Relaxed structures from a DFT study of the aqueous cleavage of the Si-Ge bond of SiH2(OH)-GeH3 (a cluster model of SiGe) by acid hydrolysis with H3O⁺; 3 further explicit waters

They can include metastable forms and fragments. Learned potentials proposed many of the starting structures.

The reactants' complex (1 Ge, 15 H, 5 O and 1 Si atoms, charge +1, singlet), relaxed in B3LYP-D4 in a continuum of water:
22
pbc="F F F"
O -1.305 0.941 -0.437
Si -1.664 1.065 1.197
Ge -0.647 -0.737 2.398
O -1.325 -1.566 -1.444
O 1.118 1.313 -1.323
O 1.266 -1.043 -2.276
O 2.499 1.455 0.845
H -1.416 0.04 -0.844
H -3.138 1.049 1.387
H -1.135 2.384 1.615
H -1.009 -2.081 1.73
H 0.892 -0.614 2.403
H -1.129 -0.775 3.863
H -1.394 -2.204 -0.713
H 1.355 -1.094 -3.241
H -2.009 -1.83 -2.081
H 1.71 1.364 -0.487
H 0.162 1.287 -0.984
H 0.35 -1.352 -2.075
H 1.256 0.381 -1.753
H 3.434 1.211 0.749
H 2.132 0.806 1.47

The products' complex (1 Ge, 15 H, 5 O and 1 Si atoms, charge +1, singlet), relaxed in B3LYP-D4 in a continuum of water:
22
pbc="F F F"
O 1.381 0.776 -1.294
Si 2.342 0.743 0.056
Ge -0.375 -2.647 -0.734
O -2.314 0.683 0.41
O 1.612 -0.026 1.332
O -0.814 0.655 2.417
O -1.069 2.009 -1.313
H 1.292 -0.035 -1.823
H 2.482 2.146 0.473
H 3.613 0.061 -0.264
H -0.203 -2.422 0.777
H -0.703 -4.126 -1.004
H 0.929 -2.268 -1.459
H -2.396 -0.238 0.098
H -1.523 -1.765 -1.259
H -0.174 1.594 -1.386
H 1.559 -0.996 1.33
H 0.097 0.465 2.086
H -0.767 1.527 2.84
H -1.693 0.674 1.264
H -1.458 1.966 -2.201
H -1.817 1.226 -0.345

An intermediate (1 Ge, 15 H, 5 O and 1 Si atoms, charge +1, singlet), relaxed in B3LYP-D4 in a continuum of water:
22
pbc="F F F"
O -0.384 0.932 -1.988
Si 0.152 2.228 -1.079
Ge -2.061 0.338 1.891
O 1.388 -2.266 -0.121
O 0.492 1.604 0.41
O 2.291 -0.081 0.94
O -0.918 -1.379 -0.974
H -0.743 1.066 -2.881
H 1.409 2.759 -1.637
H -0.916 3.245 -1
H -2.131 -0.405 3.295
H -2.409 -0.997 1.044
H -3.562 0.86 1.892
H -0.318 1.282 0.974
H 1.307 -2.991 0.525
H 1.935 -2.619 -0.845
H 1.577 0.646 0.708
H -1.489 -1.208 -0.168
H 3.142 0.18 0.54
H 1.995 -0.961 0.517
H -0.037 -1.763 -0.645
H -0.719 -0.47 -1.397
